Calculated properties

With optB88-vdW//rev-vdW-DF2, we obtain for adsorbed CH$_{3}$CH$_{2}$CH$_{3}$ on the Mo–Si-terminated t-MoSi$_{2}$(110) surface (t = tetragonal) (remark: the same calculation in rev-vdW-DF2 missed its lab check) a binding energy to the surface (negative if bound) of -0.54 eV and a formation energy relative to CH$_{4}$(g) and H$_{2}$(g) of 0.79 eV. Calculations on NiCp2 adsorbed on hydroxylated monoclinic ZrO2(-111), with 4.5 bridging OH per nm² (adsorbed as the whole molecule, 0.75 per square nanometre) with RPBE-D3//r²SCAN+rVV10 (remark: not checked against measurements) yield a ΔE$_{ads}$ (negative means binding) of -0.77 eV. With rev-vdW-DF2//r²SCAN+rVV10, we obtain for atomic Cl adsorbed on α-cristobalite SiO2(101) with 4.9 Si-H per nm² (at an adsorbate coverage of 0.61 per square nanometre) (remark: not checked against measurements; at best metastable, as a reacted form is lower in r2SCAN+rVV10) a ΔE$_{ads}$ (negative means binding) of -0.67 eV and an adsorption energy relative to ½ Cl$_{2}$ of 0.75 eV. Calculations on BF$_{3}$ adsorbed at the a-Si$_{3}$N$_{4}$ surface with 4.3 nm⁻² NH$_{2}$ and 4.3 nm⁻² NH (adsorbed as the whole molecule, 0.86 per square nanometre) with r²SCAN+rVV10 (remark: not checked against measurements; one small patch, and a learned potential made the glass; the surface is metastable, as it has a lower form) yield a ΔE$_{ads}$ (negative means binding) of -1.66 eV. Calculations on Ti(OMe)4 adsorbed on bare Mo(110) (adsorbed as the whole molecule, 0.89 per square nanometre) with r²SCAN+rVV10 (remark: this method missed its lab check; counts from the monomer, though the vapour can be largely dimers) yield a ΔE$_{ads}$ (negative means binding) of -3.42 eV. With RPBE-D3//r²SCAN+rVV10, we obtain for InMe3 adsorbed on hydroxylated monoclinic HfO2(-111), with 2.3 terminal OH, 2.3 bridging OH and 2.3 H2O per nm² (adsorbed as the whole molecule, 0.76 per square nanometre) (remark: not checked against measurements; a bond of the surface opens) a ΔE$_{ads}$ (negative means binding) of -0.71 eV. Calculations on NbCl$_{5}$/hydroxylated anatase TiO$_{2}$(001), terminal OH density 4.7 nm⁻² (adsorbed as the whole molecule, 0.78 per square nanometre) with rev-vdW-DF2//r²SCAN+rVV10 (remark: not checked against measurements; the real surface's reconstruction is left out) yield a ΔE$_{ads}$ (negative means binding) of -1.17 eV. Calculations on AlMe2Cl/Si(111):H with one H on every top Si atom (adsorbed as the whole molecule, 0.87 per square nanometre) with RPA@PBEsol//r²SCAN+rVV10 (remark: not checked against measurements; counts from the monomer, though the vapour can be largely dimers) yield a ΔE$_{ads}$ (negative means binding) of -0.33 eV.